Computed values

PBEsol predicts that Si: the Si(001) surface with 1 Ga and 3 H added, structure a36571 has an energy relative to the starting structure of -0.12 eV.